* L12 NbRu3 in Pm-3m, -2.4% biaxial strain in the (001) plane: PBE+D3(BJ) frequency of the lowest Γ-point optical mode (negative values denote imaginary frequencies) 147.1 cm-1
* BiScAl2O6 (bismuth scandium aluminum oxide) in R3: PET-OMat-S (machine-learned potential) frequency of the lowest Γ-point optical mode (negative values denote imaginary frequencies) 132.9 cm-1
* MgZnO2 in P3m1: GGA-PBEsol frequency of the lowest Γ-point optical mode (negative values denote imaginary frequencies) 130.5 cm-1
* MgHg5S6 (magnesium mercury sulfide) in Cm: PET-OMat-S (machine-learned potential) frequency of the lowest Γ-point optical mode (negative values denote imaginary frequencies) 25.17 cm-1